Simulation summary

Formula; Symmetry; Functional; Result
chalcostibite CuSbS2; Pnma; r2SCAN+rVV10; "elastic constant (C44) 28.9 GPa; elastic constant (C55) 27.3 GPa; elastic constant (C66) 31.7 GPa"
Co3NiCa4Si8O24; P1, no. 1; r2SCAN+U; "elastic constant (C45) 1.0 GPa; elastic constant (C46) -0.9 GPa; elastic constant (C56) 3.5 GPa"
AuCuPd6; P4/mmm, no. 123; r²SCAN; "elastic constant (C11) 210 GPa; elastic constant (C12) 160 GPa; elastic constant (C13) 157 GPa; elastic constant (C33) 210 GPa; elastic constant (C44) 73.8 GPa; elastic constant (C66) 79.7 GPa"
CuCeSe2; P2_1/c, no. 14; r²SCAN; "elastic constant (C11) 83.8 GPa; elastic constant (C12) 45.6 GPa; elastic constant (C13) 41.5 GPa; elastic constant (C22) 131 GPa; elastic constant (C23) 43.1 GPa; elastic constant (C33) 109 GPa"
Ru4O3F9; P1, no. 1; r²SCAN; "elastic constant (C11) 103 GPa; elastic constant (C12) 28.1 GPa; elastic constant (C13) 29.3 GPa; elastic constant (C22) 140 GPa; elastic constant (C23) 56.6 GPa; elastic constant (C33) 80.3 GPa"
EuCl3; P21/m; r2SCAN+rVV10; elastic constant (C46) 0.5 GPa
Ga4InAg3La2; P-4m2, no. 115; r²SCAN; "elastic constant (C11) 132 GPa; elastic constant (C12) 36.5 GPa; elastic constant (C13) 65.9 GPa; elastic constant (C33) 115 GPa; elastic constant (C44) 43.2 GPa; elastic constant (C66) 31.5 GPa"
InZnF4; P1, no. 1; r²SCAN; "elastic constant (C45) -8.1 GPa; elastic constant (C46) 0.4 GPa; elastic constant (C56) -1.3 GPa"
MnCoIrGe; F-43m; r²SCAN; "elastic constant (C11) 278 GPa; elastic constant (C12) 185 GPa; elastic constant (C44) 112 GPa"
BaAg2SbAs; P4/nmm; r2SCAN+rVV10; "elastic constant (C11) 92.3 GPa; elastic constant (C12) 47.4 GPa; elastic constant (C13) 50.8 GPa; elastic constant (C33) 91.2 GPa; elastic constant (C44) 26.1 GPa; elastic constant (C66) 19.8 GPa"
Au3Sc2La; P4/mmm, no. 123; r²SCAN; "elastic constant (C11) 121 GPa; elastic constant (C12) 88.8 GPa; elastic constant (C13) 77.0 GPa; elastic constant (C33) 154 GPa; elastic constant (C44) 33.0 GPa; elastic constant (C66) 47.5 GPa"
Al(OH)2I·2H2O; C2/c, no. 15; r2SCAN+rVV10; elastic constant (C46) -2.2 GPa
SbO2H5Cl6; C2/c, no. 15; r2SCAN+rVV10; elastic constant (C46) -1.2 GPa
ordered Zr1.5Ti0.5Cu; P4mm, no. 99; r²SCAN; "elastic constant (C11) 186 GPa; elastic constant (C12) 67.3 GPa; elastic constant (C13) 96.9 GPa; elastic constant (C33) 162 GPa; elastic constant (C44) 63.5 GPa; elastic constant (C66) 37.4 GPa"
BiBa3O6; P2_1/c, no. 14; r²SCAN; "elastic constant (C11) 122 GPa; elastic constant (C12) 74.4 GPa; elastic constant (C13) 63.0 GPa; elastic constant (C22) 120 GPa; elastic constant (C23) 54.4 GPa; elastic constant (C33) 115 GPa"
Ca5BaTe6; C2/m, no. 12; r2SCAN+rVV10; "elastic constant (C44) 31.8 GPa; elastic constant (C55) 32.3 GPa; elastic constant (C66) 24.9 GPa; elastic constant (C15) -10.1 GPa; elastic constant (C25) 9.8 GPa; elastic constant (C35) -0.2 GPa"